First-principles data

According to r²SCAN+rVV10, the cubic Ir(111)/hexagonal Hf(0001) interface has a work of separation of 6.26 J m⁻², a shortest interatomic distance across the interface of 2.53 angstrom and an interfacial contact potential of 0.97 eV.